DFT results

## interface between Si4O5N2 and Si(001), Si dangling bond (backed by three Si, a centre of the Pb family) with P in place of the Si near the interface, 0.9 angstroms inside the silicon from interface 1
r2SCAN results
remark: one site in one model; not checked against measurements
passivation reaction energy (negative if exothermic) exchanging atoms with black P and Si (Fermi level at mid-gap of Si): -1.37 eV

## Ti-doped tetragonal HfO2 (P42/nmc) with 18.8% of the cation sites substituted, 0 GPa, Hf26Ti6O64 quasirandom supercell, single configuration
r²SCAN+rVV10 results
remark: the tetragonal cell is distorted, and is tetragonal only on average
volume per cation: 32.83 Å3

## AlOF (amorphous), reaction AlI* + F* + SiI4(g) → AlI2* + SiFI3(g) at a top Al atom (originally bonded to 4 F and 2 O), rebuilt surface, 1.39 nm² simulation cell
rev-vdW-DF2//r²SCAN+rVV10 results
remark: not checked against measurements; a state may be metastable; one site of one small amorphous model
energy of reaction for ligand uptake: 0.28 eV

## amorphous InGaZnO4 with a low mass density of 5.53 g cm⁻³, O atom (bonded to 2 In and 2 Ga; 2.81 Å from the defect) at an O vacancy (charge 0; the missing O was bonded to 3 In and 1 Ga; nearest metals In at 1.7 Å, Ga at 1.8 Å, In at 2.4 Å, In at 2.6 Å and Zn at 3.3 Å)
HSE06 on r²SCAN geometries results
remark: such values missed their lab check; a learned potential made the glass
NQCC C_Q for ¹⁷O: 3.29 MHz

## H transfer from adsorbed cyclo[CH(SiH3)CHCHCHCH] to the Si-terminated IrSi(011) surface (indexed with b < a < c) to form adsorbed cyclo[CH(SiH2)CHCHCHCH]
harmonic transition-state theory on r²SCAN+rVV10//rev-vdW-DF2 results
remark: the same calculation in rev-vdW-DF2 missed its lab check on barriers; it probably has a faster way to split; DFT didn't follow the whole path
log10 k_f(200 °C) in s⁻¹: 3.6
log10 k_f(300 °C) in s⁻¹: 5.1
log10 k_f(400 °C) in s⁻¹: 6.1
log10 of the reverse rate constant in s⁻¹ at 300 °C, per site at unit coverages: -9.2
log₁₀ of the surface reaction probability per collision from the gas phase at 300 °C: 0.0

## w-GaN:La with La at 16.7% of cation sites, 0 GPa, Ga40La8N48 quasirandom supercell, single configuration
r²SCAN+rVV10 results
volumetric mass density: 6.244 g/cm3
effective polar phonon frequency normal to the c axis: 458 cm⁻¹
effective frequency of polar phonons polarized along c: 427 cm⁻¹

## zinc-blende CdS (space group F-43m), Ru on Cd's site
DD-RSH-CAM results
remark: less sure for a partly filled d or f shell; a charge may not be stable
charge-state transition level (+1/+2) referenced to the VBM: 0.89 eV
charge-state transition level (+1/+2) under the CBM: 1.79 eV
charge-state transition level (0/+1) referenced to the VBM: 0.90 eV
charge-state transition level (0/+1) under the CBM: 1.78 eV

## Hf(OtBu)4 adsorbed on bare W(110), adsorbed without dissociation, 0.67/nm²
r²SCAN+rVV10 results
deformation energy of the surface: 0.69 eV
adsorbate distortion energy: 4.38 eV
interaction energy of the deformed adsorbate and surface: -8.39 eV
non-local van der Waals contribution to the adsorption energy: -1.98 eV

## amorphous Al2O3 with 7.2 OH/nm², reaction O-H* + Mo(NMe2)4 → O-Mo(NMe2)3* + HNMe2 (Mo(NMe2)4 = tetrakis(dimethylamido)molybdenum) at a full inhibitor layer of acetylacetone (enol) (bound by Hacac + OH* → C5H7O2* + H2O; 3.6 per nm²), A = 1.11 nm² per cell
rev-vdW-DF2//r²SCAN+rVV10 results
remark: not checked against measurements; a surface atom is drawn up, over an unknown barrier; an unconfirmed saddle; one patch of a glass that a learned potential made; the slab has a lower form
ΔE‡ relative to the separated reactants: 2.69 eV
barrier height measured from the adsorbed state: 3.27 eV
transition-state energy difference between the inhibited and uninhibited surfaces (inhibited − uninhibited, each at its best site): 3.58 eV

## the gas-phase dissociative electron attachment e⁻ + TaCl4(NEtMe) → TaCl3(NEtMe)⁻ + Cl
r²SCAN-D4//ωB97X-D3(BJ) results
remark: not checked against measurements; a ground state's spin is unsure
0 K thermochemical limit for the reaction: 2.90 eV

## pristine Mo(110), B atom (bonded to 3 F, and to 3 Mo of the surface) of intact adsorbed BF3, surface coverage 0.89 nm⁻²
r²SCAN ΔSCF on r²SCAN+rVV10 geometries results
remark: its lab check passed, but had no case like this
B 1s binding energy (referenced to the Fermi level, calibrated to one measured line): 192.68 eV

## (001)Si/SiO2 structure (model no. 3), mean line of the regular Si atoms inside the amorphous SiO2 in a stack
PBEsol ΔSCF on HSE06 geometries results
remark: one small model of the interface; the frozen core made Si's shifts 12% too large in test molecules; includes this model's interface dipole
Si 2p core-level shift with respect to the mean binding energy in the silicon interior: 3.90 eV

## NH2⁻ formation from gaseous NiI(NH2) by electron-induced ion-pair dissociation, leaving NiI⁺
CCSD(T)//ωB97X-D3(BJ) results
remark: not checked against measurements; a ground state's spin is unsure
0 K thermochemical limit for the reaction: 10.88 eV

## gaseous TaCl5(NCMe), name: (acetonitrile)pentachlorotantalum
ωB97X-D3(BJ) results
Hirshfeld atomic charge of Ta: 0.57 e
minimum Hirshfeld charge on a single Cl atom: -0.18 e
maximum Hirshfeld atomic charge q_max(Cl): -0.10 e
Hirshfeld charge on the acetonitrile ligand: 0.27 e

## V(NH2)2⁺ formation from gaseous VO(NH2)2⁺ by neutral loss of O
ωB97M-V//ωB97X-D3(BJ) results
remark: not checked against measurements; unsure, as CCSD(T) disagrees
energy change on dissociation at 0 K: 5.33 eV

## glassy phosphosilicate network of composition Si32P4O74 with 0.125 P atoms per Si, reaction Si-O + HCl → Si-Cl + H-O of one molecule with one Si-O bond, attack at the Si of one SiO4 unit, 1.63 Å bond taken as typical, leaving O shared by 2 Si with a bridging angle of 156°
r²SCAN on r²SCAN+rVV10 geometries results
remark: barely checked against measurements; the glass is a bond-switching model; probably about 0.2 eV too low, to judge by coupled cluster on molecules; the highest of 3 saddles; a higher saddle may lie on the way
transition-state energy relative to the gas-phase molecule and pristine glass: 2.10 eV
energy barrier relative to the most stable pre-reaction complex at the bond: 2.30 eV